| crystal | space group | functional | remark | ΔE_mix vs. I-42m FrK2NbO4 and I-42m FrCs2NbO4 [meV per atom] |
|---|---|---|---|---|
| FrCsKNbO4 | I-4 | HSE06 | doubtful: the cell and its end members may not have kept one structure | 0.813 |